Computed values

formula  space group  system  functional  remark  spin-up minus spin-down electron count in the atom's Voronoi cell [electrons]
4H-SiC  -  (Be(Si) + F(C)) complex, 4H polytype, charge 0, spin 1/2, on the hexagonal site of Si and the quasi-cubic site of C, about C1 symmetry, nucleus: Si with 4 C at 1.87 to 1.89 Å, 2.92 Å from the atom with the most spin  r2SCAN on HSE06 geometries  this charge is never the stable one  0.026
monoclinic HfO₂  P2₁/c  (S(O) + Ti(Hf)) complex, charge -2, spin 1, on the O site with 3 Hf at a mean 2.08 Å, about C1 symmetry, nucleus: Hf with 6 O at 2.02 to 2.29 Å and 1 S at 2.51 Å, 3.46 Å from the atom with the most spin  DD-PBE0 on HSE06 geometries  -  0.009
ordered Hf₀.₅Zr₀.₅O₂  Pc  (Sc(Hf) + Sr(Hf)) complex, polar orthorhombic phase, Hf and Zr in alternate (001) planes, charge 0, spin 1/2, about C1 symmetry, nucleus: Hf with 7 O at 2.02 to 2.24 Å, 2.1 Å from the atom with the most spin  r2SCAN on HSE06 geometries  a lower, rearranged state exists  -0.012
diamond cubic Si  Fd3̄m  (In(Si) + Te(Si)) complex, charge 0, spin 1/2, about C3v symmetry, nucleus: Si with 4 Si at 2.35 to 2.36 Å, 5.77 Å from the atom with the most spin, mean of 6 alike  DD-PBE0 on HSE06 geometries  the cell is far too small for this state  0.007